Relaxed structures from a DFT study of a neutral Te atom on Si's site in H-covered Si(001)-2×1, strained by +3.0% in its plane

They can include metastable forms and reference structures, such as a clean host or a free molecule. Learned potentials proposed many of the starting structures, and made any amorphous part.

A slab (H48Si223Te), relaxed in r2SCAN+rVV10 with the first 64 atoms held:
272
Lattice="15.836 0 0 0 15.836 0 0 0 32.5" pbc="T T F"
H 1.154 1.98 6
H 2.805 1.98 6
H 5.113 1.98 6
H 6.764 1.98 6
H 9.072 1.98 6
H 10.723 1.98 6
H 13.031 1.98 6
H 14.682 1.98 6
H 1.154 5.939 6
H 2.805 5.939 6
H 5.113 5.939 6
H 6.764 5.939 6
H 9.072 5.939 6
H 10.723 5.939 6
H 13.031 5.939 6
H 14.682 5.939 6
H 1.154 9.898 6
H 2.805 9.898 6
H 5.113 9.898 6
H 6.764 9.898 6
H 9.072 9.898 6
H 10.723 9.898 6
H 13.031 9.898 6
H 14.682 9.898 6
H 1.154 13.857 6
H 2.805 13.857 6
H 5.113 13.857 6
H 6.764 13.857 6
H 9.072 13.857 6
H 10.723 13.857 6
H 13.031 13.857 6
H 14.682 13.857 6
Si 0 1.98 6.942
Si 3.959 1.98 6.942
Si 7.918 1.98 6.942
Si 11.877 1.98 6.942
Si 0 5.939 6.942
Si 3.959 5.939 6.942
Si 7.918 5.939 6.942
Si 11.877 5.939 6.942
Si 0 9.898 6.942
Si 3.959 9.898 6.942
Si 7.918 9.898 6.942
Si 11.877 9.898 6.942
Si 0 13.857 6.942
Si 3.959 13.857 6.942
Si 7.918 13.857 6.942
Si 11.877 13.857 6.942
Si 0 0 8.273
Si 3.959 0 8.273
Si 7.918 0 8.273
Si 11.877 0 8.273
Si 0 3.959 8.273
Si 3.959 3.959 8.273
Si 7.918 3.959 8.273
Si 11.877 3.959 8.273
Si 0 7.918 8.273
Si 3.959 7.918 8.273
Si 7.918 7.918 8.273
Si 11.877 7.918 8.273
Si 0 11.877 8.273
Si 3.959 11.877 8.273
Si 7.918 11.877 8.273
Si 11.877 11.877 8.273
Si 1.979 0 9.598
Si 5.939 0 9.605
Si 9.897 0 9.598
Si 13.857 0 9.605
Si 1.98 3.96 9.597
Si 5.939 3.96 9.604
Si 9.897 3.96 9.597
Si 13.856 3.96 9.604
Si 1.98 7.918 9.597
Si 5.939 7.918 9.604
Si 9.897 7.918 9.597
Si 13.856 7.918 9.604
Si 1.98 11.876 9.597
Si 5.939 11.876 9.604
Si 9.897 11.876 9.597
Si 13.856 11.876 9.604
Si 1.98 1.982 10.922
Si 5.939 1.981 10.935
Si 9.898 1.981 10.922
Si 13.856 1.982 10.934
Si 1.98 5.939 10.922
Si 5.939 5.939 10.935
Si 9.897 5.939 10.923
Si 13.856 5.939 10.935
Si 1.98 9.896 10.922
Si 5.939 9.897 10.935
Si 9.897 9.897 10.923
Si 13.856 9.897 10.935
Si 1.979 13.854 10.922
Si 5.939 13.855 10.935
Si 9.897 13.855 10.922
Si 13.856 13.854 10.934
Si 0.007 1.984 12.255
Si 3.952 1.982 12.256
Si 7.926 1.981 12.257
Si 11.87 1.982 12.256
Si 0.007 5.94 12.256
Si 3.952 5.94 12.256
Si 7.926 5.94 12.258
Si 11.869 5.94 12.257
Si 0.007 9.895 12.256
Si 3.952 9.896 12.256
Si 7.926 9.896 12.258
Si 11.869 9.896 12.257
Si 0.007 13.852 12.255
Si 3.952 13.854 12.256
Si 7.926 13.854 12.257
Si 11.869 13.854 12.256
Si 0.01 0 13.573
Si 3.949 0 13.579
Si 7.929 0 13.581
Si 11.867 0 13.58
Si 0.009 3.964 13.586
Si 3.949 3.962 13.585
Si 7.929 3.961 13.587
Si 11.866 3.962 13.586
Si 0.009 7.918 13.586
Si 3.949 7.918 13.586
Si 7.929 7.918 13.588
Si 11.865 7.918 13.587
Si 0.009 11.871 13.586
Si 3.95 11.874 13.585
Si 7.929 11.874 13.587
Si 11.866 11.874 13.586
Si 1.976 0 14.923
Si 5.938 0 14.881
Si 9.899 0 14.931
Si 13.86 0 14.877
Si 1.98 3.964 14.936
Si 5.939 3.963 14.89
Si 9.898 3.962 14.939
Si 13.855 3.965 14.891
Si 1.98 7.918 14.936
Si 5.938 7.918 14.892
Si 9.898 7.918 14.941
Si 13.855 7.918 14.891
Si 1.98 11.872 14.936
Si 5.939 11.873 14.89
Si 9.898 11.874 14.939
Si 13.855 11.87 14.891
Si 5.937 1.978 16.199
Si 13.86 1.978 16.194
Si 5.939 5.942 16.213
Si 13.851 5.944 16.216
Si 5.939 9.894 16.213
Si 13.851 9.891 16.216
Si 5.938 13.858 16.199
Si 13.862 13.858 16.194
Si 1.977 1.977 16.261
Si 9.899 1.978 16.27
Si 1.981 5.943 16.279
Si 9.898 5.941 16.283
Si 1.981 9.893 16.279
Si 9.898 9.895 16.283
Si 1.978 13.859 16.26
Si 9.9 13.858 16.27
Si 3.989 1.972 17.55
Si 3.99 13.864 17.549
Si 7.881 1.975 17.558
Si 11.922 1.973 17.552
Si 15.801 1.979 17.556
Si 3.998 5.941 17.574
Si 7.882 5.939 17.575
Si 11.908 5.944 17.583
Si 15.798 5.941 17.569
Si 3.999 9.894 17.575
Si 7.881 9.897 17.575
Si 11.909 9.892 17.582
Si 15.798 9.895 17.569
Si 7.881 13.86 17.558
Si 11.923 13.863 17.552
Si 15.802 13.857 17.556
Si 4.006 0 18.884
Si 7.87 0 18.888
Si 11.936 0 18.88
Si 15.792 0 18.882
Si 3.995 3.946 18.877
Si 11.94 3.947 18.881
Si 7.866 3.952 18.885
Si 15.788 3.956 18.887
Si 4.014 7.918 18.916
Si 7.867 7.918 18.908
Si 11.909 7.918 18.929
Si 15.783 7.918 18.902
Si 3.995 11.89 18.878
Si 7.865 11.884 18.885
Si 11.94 11.89 18.88
Si 15.788 11.88 18.887
Si 1.981 0 20.101
Si 9.908 0 20.088
Si 9.904 3.924 20.079
Si 1.977 3.952 20.101
Si 1.978 7.918 20.115
Si 1.976 11.884 20.101
Si 9.904 11.914 20.078
Si 9.874 7.919 20.158
Si 5.934 0 20.314
Si 13.864 0 20.311
Si 5.929 3.931 20.297
Si 13.862 3.944 20.315
Si 13.85 7.918 20.338
Si 5.929 11.904 20.298
Si 13.862 11.89 20.314
Si 5.954 7.917 20.35
Si 9.905 5.882 21.346
Si 9.905 9.957 21.345
Si 1.981 1.976 21.386
Si 9.908 1.963 21.366
Si 1.976 5.931 21.385
Si 1.976 9.905 21.384
Si 1.981 13.86 21.386
Si 9.908 13.874 21.366
Si 5.937 1.969 21.69
Si 13.867 1.97 21.686
Si 5.905 5.888 21.667
Si 13.865 5.923 21.687
Si 5.905 9.945 21.667
Si 13.865 9.913 21.686
Si 5.937 13.866 21.69
Si 13.866 13.865 21.686
Si 8.029 5.523 22.734
Si 8.028 10.31 22.734
Si 8.062 1.91 22.844
Si 8.062 13.922 22.844
Si 0.136 1.974 22.876
Si 3.827 1.973 22.877
Si 11.754 1.952 22.853
Si 0.135 5.929 22.882
Si 3.815 5.922 22.884
Si 11.737 5.862 22.852
Si 0.135 9.907 22.882
Si 3.815 9.912 22.884
Si 11.736 9.974 22.851
Si 0.136 13.862 22.876
Si 3.826 13.862 22.877
Si 11.754 13.883 22.853
Te 8.652 7.916 23.824
Si 11.303 7.918 23.948
Si 11.113 0 24.037
Si 11.121 3.898 24.048
Si 0.771 7.918 24.044
Si 3.193 7.917 24.043
Si 11.122 11.937 24.048
Si 8.707 15.834 24.031
Si 0.772 0 24.055
Si 3.189 -0.001 24.055
Si 8.725 3.78 24.081
Si 0.767 3.949 24.057
Si 3.184 3.945 24.059
Si 0.767 11.886 24.056
Si 3.184 11.889 24.059
Si 8.725 12.053 24.081
H 8.184 -0.001 25.431
H 11.624 -0.001 25.441
H 11.554 7.919 25.42
H 0.276 0 25.465
H 3.686 0 25.465
H 0.271 3.95 25.466
H 8.16 3.867 25.46
H 11.635 3.922 25.451
H 3.681 3.95 25.468
H 0.289 7.918 25.459
H 3.677 7.918 25.457
H 8.242 7.932 25.451
H 0.271 11.885 25.466
H 3.681 11.884 25.468
H 11.635 11.914 25.451
H 8.16 11.968 25.461

A slab (H48Si223Te), relaxed in r2SCAN+rVV10 with the first 64 atoms held:
272
Lattice="15.836 0 0 0 15.836 0 0 0 32.5" pbc="T T F"
H 1.154 1.98 6
H 2.805 1.98 6
H 5.113 1.98 6
H 6.764 1.98 6
H 9.072 1.98 6
H 10.723 1.98 6
H 13.031 1.98 6
H 14.682 1.98 6
H 1.154 5.939 6
H 2.805 5.939 6
H 5.113 5.939 6
H 6.764 5.939 6
H 9.072 5.939 6
H 10.723 5.939 6
H 13.031 5.939 6
H 14.682 5.939 6
H 1.154 9.898 6
H 2.805 9.898 6
H 5.113 9.898 6
H 6.764 9.898 6
H 9.072 9.898 6
H 10.723 9.898 6
H 13.031 9.898 6
H 14.682 9.898 6
H 1.154 13.857 6
H 2.805 13.857 6
H 5.113 13.857 6
H 6.764 13.857 6
H 9.072 13.857 6
H 10.723 13.857 6
H 13.031 13.857 6
H 14.682 13.857 6
Si 0 1.98 6.942
Si 3.959 1.98 6.942
Si 7.918 1.98 6.942
Si 11.877 1.98 6.942
Si 0 5.939 6.942
Si 3.959 5.939 6.942
Si 7.918 5.939 6.942
Si 11.877 5.939 6.942
Si 0 9.898 6.942
Si 3.959 9.898 6.942
Si 7.918 9.898 6.942
Si 11.877 9.898 6.942
Si 0 13.857 6.942
Si 3.959 13.857 6.942
Si 7.918 13.857 6.942
Si 11.877 13.857 6.942
Si 0 0 8.273
Si 3.959 0 8.273
Si 7.918 0 8.273
Si 11.877 0 8.273
Si 0 3.959 8.273
Si 3.959 3.959 8.273
Si 7.918 3.959 8.273
Si 11.877 3.959 8.273
Si 0 7.918 8.273
Si 3.959 7.918 8.273
Si 7.918 7.918 8.273
Si 11.877 7.918 8.273
Si 0 11.877 8.273
Si 3.959 11.877 8.273
Si 7.918 11.877 8.273
Si 11.877 11.877 8.273
Si 1.979 0 9.599
Si 5.939 0 9.604
Si 9.897 0 9.597
Si 13.856 0.001 9.603
Si 1.98 3.959 9.598
Si 5.939 3.959 9.603
Si 9.898 3.959 9.597
Si 13.856 3.959 9.604
Si 1.98 7.918 9.598
Si 5.939 7.918 9.603
Si 9.897 7.918 9.597
Si 13.856 7.918 9.604
Si 1.979 11.877 9.599
Si 5.939 11.877 9.604
Si 9.897 11.877 9.597
Si 13.856 11.877 9.603
Si 1.98 1.98 10.924
Si 5.94 1.98 10.934
Si 9.898 1.98 10.922
Si 13.856 1.98 10.934
Si 1.98 5.938 10.924
Si 5.94 5.938 10.934
Si 9.897 5.938 10.922
Si 13.856 5.939 10.934
Si 1.98 9.897 10.924
Si 5.94 9.897 10.934
Si 9.898 9.897 10.922
Si 13.856 9.897 10.934
Si 1.978 13.856 10.926
Si 5.94 13.856 10.934
Si 9.897 13.856 10.922
Si 13.853 13.857 10.932
Si 0.006 1.98 12.256
Si 3.955 1.98 12.256
Si 7.926 1.98 12.257
Si 11.869 1.98 12.256
Si 0.006 5.938 12.256
Si 3.954 5.939 12.256
Si 7.926 5.938 12.257
Si 11.869 5.939 12.256
Si 0.006 9.896 12.256
Si 3.955 9.897 12.256
Si 7.926 9.897 12.257
Si 11.869 9.897 12.256
Si 0 13.856 12.255
Si 3.955 13.856 12.257
Si 7.926 13.856 12.257
Si 11.868 13.857 12.257
Si 0.005 0 13.582
Si 3.955 0.002 13.584
Si 7.931 0.001 13.585
Si 11.865 0.001 13.584
Si 0.007 3.96 13.586
Si 3.952 3.96 13.585
Si 7.929 3.959 13.586
Si 11.866 3.96 13.585
Si 0.008 7.916 13.585
Si 3.952 7.918 13.584
Si 7.929 7.917 13.586
Si 11.866 7.918 13.585
Si 0.004 11.876 13.582
Si 3.954 11.875 13.584
Si 7.93 11.876 13.585
Si 11.864 11.876 13.585
Si 5.944 0.002 14.892
Si 9.898 0.001 14.938
Si 13.852 0.005 14.891
Si 1.98 3.96 14.931
Si 5.941 3.959 14.892
Si 9.898 3.959 14.938
Si 13.853 3.961 14.892
Si 1.98 7.917 14.931
Si 5.941 7.918 14.892
Si 9.898 7.918 14.938
Si 13.853 7.915 14.892
Si 1.979 11.88 14.924
Si 5.944 11.875 14.892
Si 9.897 11.876 14.938
Si 13.851 11.872 14.891
Si 1.979 15.833 14.924
Si 5.942 1.981 16.212
Si 13.846 1.986 16.214
Si 5.941 5.938 16.211
Si 13.852 5.938 16.215
Si 5.942 9.895 16.212
Si 13.847 9.891 16.214
Si 5.949 13.857 16.209
Si 13.862 13.856 16.2
Si 1.973 1.974 16.257
Si 9.896 1.981 16.278
Si 1.982 5.939 16.271
Si 9.899 5.938 16.278
Si 1.974 9.904 16.257
Si 9.896 9.895 16.278
Si 1.992 13.856 16.264
Si 9.901 13.857 16.274
Si 3.984 9.913 17.549
Si 15.813 13.857 17.548
Si 3.984 1.965 17.55
Si 7.888 1.981 17.581
Si 11.902 1.99 17.585
Si 15.799 1.976 17.558
Si 3.997 5.939 17.57
Si 7.884 5.938 17.573
Si 11.908 5.938 17.582
Si 15.801 5.939 17.565
Si 7.888 9.895 17.581
Si 11.902 9.888 17.585
Si 15.799 9.9 17.558
Si 4.007 13.856 17.567
Si 7.889 13.857 17.573
Si 11.922 13.857 17.558
Si 4.02 -0.001 18.895
Si 7.881 0 18.903
Si 3.987 3.94 18.874
Si 7.872 3.967 18.907
Si 11.907 3.973 18.927
Si 15.778 3.954 18.886
Si 3.985 7.938 18.874
Si 7.87 7.909 18.907
Si 11.906 7.904 18.927
Si 15.777 7.923 18.886
Si 4.022 11.878 18.894
Si 7.881 11.877 18.903
Si 11.94 11.882 18.888
Si 15.804 11.883 18.877
Si 11.939 15.831 18.889
Si 15.802 15.829 18.877
Si 1.968 3.95 20.102
Si 1.967 7.927 20.101
Si 1.992 11.881 20.103
Si 9.918 11.888 20.108
Si 1.99 15.833 20.103
Si 9.917 15.825 20.109
Si 9.874 3.956 20.176
Si 9.873 7.919 20.176
Si 5.916 3.93 20.291
Si 13.856 3.959 20.332
Si 5.915 7.946 20.291
Si 13.855 7.919 20.332
Si 5.952 11.879 20.336
Si 13.881 11.891 20.305
Si 5.951 15.834 20.336
Si 13.88 15.822 20.305
Si 1.991 1.974 21.388
Si 9.935 1.954 21.399
Si 1.924 5.938 21.367
Si 1.991 9.904 21.387
Si 9.935 9.922 21.398
Si 1.994 13.857 21.39
Si 9.918 13.855 21.392
Si 5.716 5.938 21.514
Si 9.961 5.938 21.478
Si 5.958 1.98 21.714
Si 13.889 1.958 21.673
Si 13.85 5.939 21.699
Si 5.957 9.896 21.715
Si 13.889 9.92 21.672
Si 5.955 13.856 21.706
Si 13.877 13.857 21.687
Si 8.104 1.896 22.882
Si 11.801 1.941 22.861
Si 0.146 1.969 22.874
Si 3.835 1.976 22.884
Si 0.11 5.938 22.885
Si 3.75 5.938 22.851
Si 0.146 9.907 22.874
Si 3.834 9.9 22.884
Si 11.8 9.937 22.861
Si 8.103 9.981 22.881
Si 0.147 13.856 22.878
Si 3.84 13.856 22.883
Si 8.073 13.856 22.88
Si 11.773 13.856 22.875
Si 11.792 5.939 22.98
Te 7.949 5.942 23.217
Si 3.176 3.956 24.044
Si 0.759 7.922 24.05
Si 3.176 7.919 24.044
Si 11.14 11.89 24.05
Si 11.141 15.823 24.049
Si 11.277 3.871 24.101
Si 0.758 3.954 24.05
Si 11.278 8.007 24.101
Si 0.78 11.88 24.057
Si 3.198 11.879 24.06
Si 8.728 11.918 24.055
Si 0.78 15.832 24.057
Si 3.199 15.833 24.06
Si 8.729 15.794 24.054
Si 8.946 3.589 24.228
Si 8.947 8.288 24.228
H 3.684 3.993 25.448
H 3.684 7.883 25.449
H 0.283 -0.001 25.465
H 3.694 0.001 25.469
H 0.266 3.949 25.461
H 11.86 3.862 25.476
H 0.266 7.928 25.46
H 11.862 8.014 25.475
H 0.282 11.878 25.465
H 3.693 11.876 25.47
H 8.218 11.895 25.458
H 11.648 11.881 25.455
H 8.219 15.818 25.458
H 11.649 15.832 25.454
H 8.381 3.714 25.602
H 8.382 8.165 25.602

A slab (H48Si223Te), relaxed in r2SCAN+rVV10 with the first 64 atoms held:
272
Lattice="15.836 0 0 0 15.836 0 0 0 32.5" pbc="T T F"
H 1.154 1.98 6
H 2.805 1.98 6
H 5.113 1.98 6
H 6.764 1.98 6
H 9.072 1.98 6
H 10.723 1.98 6
H 13.031 1.98 6
H 14.682 1.98 6
H 1.154 5.939 6
H 2.805 5.939 6
H 5.113 5.939 6
H 6.764 5.939 6
H 9.072 5.939 6
H 10.723 5.939 6
H 13.031 5.939 6
H 14.682 5.939 6
H 1.154 9.898 6
H 2.805 9.898 6
H 5.113 9.898 6
H 6.764 9.898 6
H 9.072 9.898 6
H 10.723 9.898 6
H 13.031 9.898 6
H 14.682 9.898 6
H 1.154 13.857 6
H 2.805 13.857 6
H 5.113 13.857 6
H 6.764 13.857 6
H 9.072 13.857 6
H 10.723 13.857 6
H 13.031 13.857 6
H 14.682 13.857 6
Si 0 1.98 6.942
Si 3.959 1.98 6.942
Si 7.918 1.98 6.942
Si 11.877 1.98 6.942
Si 0 5.939 6.942
Si 3.959 5.939 6.942
Si 7.918 5.939 6.942
Si 11.877 5.939 6.942
Si 0 9.898 6.942
Si 3.959 9.898 6.942
Si 7.918 9.898 6.942
Si 11.877 9.898 6.942
Si 0 13.857 6.942
Si 3.959 13.857 6.942
Si 7.918 13.857 6.942
Si 11.877 13.857 6.942
Si 0 0 8.273
Si 3.959 0 8.273
Si 7.918 0 8.273
Si 11.877 0 8.273
Si 0 3.959 8.273
Si 3.959 3.959 8.273
Si 7.918 3.959 8.273
Si 11.877 3.959 8.273
Si 0 7.918 8.273
Si 3.959 7.918 8.273
Si 7.918 7.918 8.273
Si 11.877 7.918 8.273
Si 0 11.877 8.273
Si 3.959 11.877 8.273
Si 7.918 11.877 8.273
Si 11.877 11.877 8.273
Si 1.98 0 9.598
Si 5.939 0 9.604
Si 9.897 0 9.598
Si 13.857 0.001 9.603
Si 1.98 3.959 9.598
Si 5.939 3.96 9.604
Si 9.897 3.959 9.598
Si 13.857 3.959 9.604
Si 1.98 7.918 9.598
Si 5.939 7.917 9.604
Si 9.897 7.918 9.598
Si 13.856 7.918 9.604
Si 1.98 11.877 9.598
Si 5.939 11.877 9.604
Si 9.897 11.877 9.598
Si 13.856 11.876 9.603
Si 1.98 1.98 10.923
Si 5.939 1.98 10.934
Si 9.897 1.98 10.923
Si 13.857 1.98 10.935
Si 1.98 5.939 10.923
Si 5.939 5.939 10.935
Si 9.897 5.938 10.923
Si 13.857 5.939 10.935
Si 1.98 9.897 10.923
Si 5.939 9.897 10.934
Si 9.897 9.897 10.923
Si 13.857 9.897 10.935
Si 1.98 13.857 10.923
Si 5.939 13.856 10.933
Si 9.897 13.856 10.922
Si 13.856 13.857 10.929
Si 0.008 1.98 12.256
Si 3.953 1.98 12.257
Si 7.925 1.98 12.257
Si 11.869 1.98 12.256
Si 0.007 5.939 12.257
Si 3.952 5.939 12.257
Si 7.925 5.938 12.257
Si 11.87 5.938 12.257
Si 0.008 9.897 12.256
Si 3.953 9.897 12.257
Si 7.925 9.896 12.257
Si 11.869 9.897 12.256
Si 0.005 13.857 12.251
Si 3.953 13.856 12.257
Si 7.924 13.856 12.257
Si 11.871 13.856 12.252
Si 3.95 0.001 13.584
Si 7.926 0.001 13.584
Si 0.01 3.96 13.585
Si 3.949 3.96 13.586
Si 7.929 3.959 13.586
Si 11.867 3.96 13.585
Si 0.01 7.917 13.585
Si 3.948 7.918 13.586
Si 7.928 7.917 13.586
Si 11.867 7.917 13.585
Si 0.01 11.879 13.58
Si 3.951 11.876 13.584
Si 7.928 11.876 13.584
Si 11.869 11.879 13.58
Si 0.008 15.834 13.58
Si 11.867 15.834 13.58
Si 5.938 0.001 14.892
Si 13.855 0 14.885
Si 1.98 3.958 14.935
Si 5.939 3.958 14.889
Si 9.898 3.958 14.936
Si 13.857 3.96 14.888
Si 1.979 7.919 14.935
Si 5.938 7.919 14.889
Si 9.897 7.919 14.936
Si 13.856 7.917 14.888
Si 1.978 11.88 14.927
Si 5.939 11.876 14.892
Si 9.9 11.88 14.928
Si 13.857 11.877 14.885
Si 1.978 15.832 14.928
Si 9.899 15.833 14.928
Si 5.939 1.983 16.211
Si 13.857 1.979 16.203
Si 5.939 5.938 16.206
Si 13.856 5.938 16.206
Si 5.939 9.894 16.211
Si 13.856 9.898 16.203
Si 5.939 13.856 16.212
Si 13.857 13.856 16.202
Si 1.969 1.973 16.265
Si 9.909 1.973 16.266
Si 1.978 5.939 16.274
Si 9.9 5.938 16.275
Si 1.968 9.904 16.265
Si 9.908 9.904 16.266
Si 1.983 13.856 16.27
Si 9.895 13.857 16.27
Si 3.987 1.969 17.555
Si 7.891 1.969 17.556
Si 11.918 1.978 17.562
Si 15.796 1.977 17.561
Si 3.995 5.939 17.562
Si 7.882 5.938 17.563
Si 11.914 5.939 17.567
Si 15.8 5.938 17.566
Si 3.987 9.909 17.555
Si 7.89 9.908 17.556
Si 11.917 9.899 17.562
Si 15.795 9.9 17.561
Si 3.995 13.857 17.572
Si 7.883 13.856 17.572
Si 11.909 13.858 17.558
Si 15.805 13.855 17.557
Si 4.009 0.003 18.902
Si 7.873 0.002 18.902
Si 3.973 3.948 18.873
Si 7.902 3.947 18.874
Si 11.933 3.957 18.89
Si 15.777 3.956 18.888
Si 3.974 7.93 18.872
Si 7.904 7.928 18.874
Si 11.935 7.921 18.89
Si 15.779 7.921 18.888
Si 4.006 11.875 18.902
Si 7.87 11.874 18.902
Si 11.923 11.88 18.886
Si 15.787 11.879 18.885
Si 11.927 15.834 18.885
Si 15.79 15.833 18.885
Si 9.904 0.001 20.11
Si 1.96 3.951 20.115
Si 9.914 3.954 20.117
Si 1.963 7.924 20.115
Si 9.917 7.924 20.118
Si 1.974 11.877 20.109
Si 9.901 11.878 20.109
Si 1.977 15.834 20.108
Si 5.938 3.711 20.184
Si 5.938 8.167 20.182
Si 13.857 3.956 20.322
Si 13.858 7.921 20.322
Si 5.938 11.888 20.334
Si 13.857 11.885 20.305
Si 5.941 15.825 20.334
Si 13.858 15.828 20.305
Si 1.968 1.974 21.398
Si 9.91 1.976 21.4
Si 1.893 5.938 21.376
Si 9.984 5.939 21.38
Si 1.969 9.902 21.398
Si 9.91 9.903 21.399
Si 1.977 13.855 21.387
Si 9.901 13.858 21.387
Si 5.94 1.931 21.743
Si 13.857 1.962 21.668
Si 13.858 5.938 21.693
Si 5.939 9.946 21.743
Si 13.858 9.915 21.668
Si 5.939 13.857 21.708
Si 13.857 13.856 21.684
Te 5.94 5.939 21.778
Si 0.107 1.957 22.872
Si 3.804 1.972 22.903
Si 8.074 1.973 22.906
Si 11.772 1.954 22.872
Si 0.097 5.939 22.89
Si 11.784 5.938 22.892
Si 0.108 9.922 22.872
Si 3.805 9.904 22.904
Si 8.074 9.904 22.905
Si 11.772 9.92 22.872
Si 0.128 13.856 22.87
Si 3.819 13.856 22.88
Si 8.06 13.856 22.88
Si 11.75 13.857 22.869
Si 3.514 5.939 23.034
Si 8.371 5.937 23.048
Si 0.69 3.935 24.059
Si 3.098 3.903 24.127
Si 8.787 3.902 24.135
Si 11.194 3.932 24.06
Si 0.689 7.943 24.059
Si 11.192 7.943 24.06
Si 3.096 7.973 24.129
Si 8.785 7.976 24.134
Si 0.755 11.889 24.053
Si 3.171 11.892 24.062
Si 8.708 11.892 24.062
Si 11.124 11.888 24.052
Si 0.754 15.825 24.053
Si 3.171 15.821 24.061
Si 8.707 15.821 24.062
Si 11.124 15.823 24.053
H 0.171 3.939 25.46
H 3.592 3.922 25.535
H 8.297 3.915 25.545
H 11.717 3.936 25.46
H 0.169 7.939 25.46
H 11.715 7.94 25.459
H 3.591 7.954 25.537
H 8.296 7.963 25.544
H 0.253 11.888 25.46
H 3.664 11.889 25.472
H 8.215 11.89 25.472
H 11.624 11.888 25.46
H 0.254 15.825 25.46
H 3.665 15.824 25.471
H 8.216 15.823 25.473
H 11.626 15.824 25.46
